Computed values

At the r2SCAN on HSE06 geometries level, chromium substituting for lanthanum in hexagonal lanthana [P-3m1] (net charge 0, electron spin 3/2, roughly Cs local symmetry) shows a net spin on all the Cr atoms of 2.73 electrons, a net spin on all the La atoms of 0.05 electrons and a net spin on all the O atoms of 0.22 electrons.